Simulation summary

Cd2SO [P-4m2]
functional: HSE06
calculated band gap Eg: 1.04 eV